First-principles data

the (11-20) CuPt-ordered GaAlAs₂ surface (6.0 Å film) was studied in LDA, where its ionization potential (IP) equals 5.32 eV. Within PBEsol, the (10-10) ScInN₂ surface (R-3m) (5.6 Å film) is found to have a work function Φ of 4.64 eV. TeSeO₆ (C2) was studied in HSE06@PBE, where its computed E_gap equals 3.94 eV. Within SevenNet-l3i5 (machine-learned potential), a neutral O interstitial in In5Al2P7 (R3m) (42-atom cell, from the pure elements) is found to have a defect formation enthalpy ΔHf of -2.25 eV. Within PBE+D3(BJ), the (1 1 0) 3C-silicon carbide surface (13.9 Å film, hydrogen-capped) (remark: doubtful: it includes the strain energy of another functional's geometry) is found to have a surface energy referenced to the bulk and molecular H₂ of 0.195 J/m^2. the (11-20) alpha-zirconium surface (4.8 Å film) was studied in r2SCAN, where its D(E) averaged from about 0.2 eV below to about 0.2 eV above EF equals 1.555 states/eV per atom. Within r2SCAN, a (100) film of SiO2 (about 8 Å thick, with S for the outermost O) is found to have an ionization potential (IP) of 4.64 eV. Within PBEsol, the (100) surface of Li2Sr2CTe (Pmn21) (6.2 Å film) (remark: doubtful: the gap is so narrow that the bands may be crossed or inverted) is found to have a computed E_gap of 0.06 eV. Within LDA, a neutral S vacancy (next to 3 Zr) in ZrTiS₂Se₂ (P3m1) (under -3% of biaxial strain in the (0001) plane, 24-atom cell) is found to have a computed gap between the highest occupied and lowest unoccupied levels of 0.000 eV. An isolated sheet of Bi₂BrI₅ (Cm) (2 layers) was studied in PBE+D3(BJ), where its mean NN distance equals 3.022 Å, its separation of the outermost nuclei along the surface normal equals 10.60 Å and its mean layer spacing equals 6.899 Å. Within LDA, the (1 0 1) PdNi₂ surface (I4/mmm) (12.9 Å film) is found to have a work function Φ of 4.76 eV. Neutral antisite Ti on the W sublattice in TiNbW₂Al₁₂ (I4/mmm) (32-atom cell) was studied in PBEsol, where its average nearest-neighbor outward relaxation at the defect site equals -0.006 Å and its largest host-atom relaxation distance equals 0.022 Å. Within PBEsol, the (1 1 0) TaV₄ surface (C2/m) (4.1 Å film) is found to have a work function Φ of 4.32 eV. the (1 1 0) zinc-blende aluminium phosphide surface (F-43m) (15.5 Å film) was studied in r2SCAN0, where its ionization potential (IP) equals 6.79 eV. Within PET-OMAD-S (machine-learned potential), BaSr₃ (Fm-3m) is found to have a bulk modulus B of 10 GPa. Within PBE, TaNbN2 (P-6m2) is found to have a D(E) averaged from about 0.2 eV below to about 0.2 eV above EF of 0.185 states/eV per atom and an average Fermi velocity of 4.643 10⁵ m/s. Within LDA, the (1 0 0) SrSnP surface (P4/nmm) (4.3 Å film) is found to have a D(E) averaged from about 0.2 eV below to about 0.2 eV above EF of 0.340 states/eV per atom. the (11-20) SrZn₂Sb₂ surface (P-3m1) (9.0 Å film) was studied in r2SCAN, where its electron affinity χ equals 2.94 eV. the (11-20) SrGaSiH surface (P3m1) (6.3 Å film) was studied in SevenNet-l3i5 (machine-learned potential), where its γ_surf equals 0.69 J/m^2. Within LDA, a (001) film of YN (about 12 Å thick) is found to have an electron affinity χ of 3.43 eV. An isolated sheet of Bi₂GaSbS₆ was studied in PBEsol, where its highest zone-center phonon frequency of the computed cell equals 307.1 1/cm. A N-for-C substitution (next to 3 Mo and 3 Ti) in TiMo₃Al₂C₂ (P3m1) (1 in 8) was studied in PBEsol, where its lattice parameter a equals 3.001 Å, its lattice constant c equals 13.40 Å, its average distance from the dopant site to its 6 nearest neighbors equals 2.083 Å and its relative change in volume per atom equals -0.308 %. Within PBEsol, the (0 0 1) Zr₂N₂O surface (Pnma) (12.6 Å film) is found to have an ionization potential (IP) of 4.95 eV. Within PBE, a thin (11-20)-oriented layer of Sc₂Al (about 7 Å thick, with Ca for the outermost Sc) is found to have a D(E) averaged from about 0.2 eV below to about 0.2 eV above EF of 1.073 states/eV per atom.